First-principles data

hydroxylated α-Al₂O₃(0001) (15.3 bridging OH/nm²), band of the antisymmetric Hf-Cl stretch of Cl bonded to Hf (one mode per cell) at the reacting site after the step O-H* + HfCl4 → O-HfCl3* + HCl, lateral cell size 1.4 nm² by rev-vdW-DF2 (remark: not checked against measurements; the product may have lower forms; less sure, as it couples to atoms that were held) => IR intensity per cell with the field normal to the surface 4.9 km/mol
PhEt adsorbed on Ru(10-15), PhEt: ethylbenzene by RPBE//rev-vdW-DF2 (remark: the same calculation in rev-vdW-DF2 missed its lab check) => E_ad (negative = bound) -0.75 eV, formation energy relative to CH₄(g) and H₂(g) 7.73 eV
polar orthorhombic (Pca21) Hf0.5Zr0.5O2 with Al on 6.25% of the cation sites, Ga on 6.25% of the cation sites and compensating vacancies on 3.12% of the O sites, stress-free, one quasi-random Hf14Zr14Al2Ga2O62 cell, single domain, axis 1 the long one and 3 along the polarization as counted from fluorite by r2SCAN+rVV10 (remark: not checked against measurements; the polar phase is strongly distorted) => stiffness matrix element C44 68 GPa, stiffness matrix element C55 54 GPa, stiffness matrix element C66 79 GPa
an adlayer of cod on Al/Ir-terminated IrAl(110), 1.79 nm² cell, cod: 1,5-cyclooctadiene by rev-vdW-DF2 (remark: a forced packing, past saturation) => Φ(θ = 3.9 nm⁻²) 3.73 eV, average Bader charge per adsorbate at a coverage of 3.9 nm⁻² -0.28 e, Φ(θ = 4.5 nm⁻²) 3.33 eV, average Bader charge per adsorbate at a coverage of 4.5 nm⁻² -0.30 e